Calculated properties

crystal; case; method; remark; C_Q(¹⁷O) [MHz]
InGaZnO4 with an amorphous structure; "O atom (bonded to 1 In and 2 Ga; 3.17 Å from the defect) at an O vacancy holding one H (charge +1; as H on metal; the missing O was bonded to 3 In and 1 Ga; nearest metals In at 1.9 Å, In at 2.1 Å, Ga at 2.4 Å, In at 2.4 Å and Ga at 3.3 Å)"; HSE06 on r2SCAN geometries; "such values missed their lab check; a learned potential made the glass; includes a lasting rearrangement of the glass"; 5.22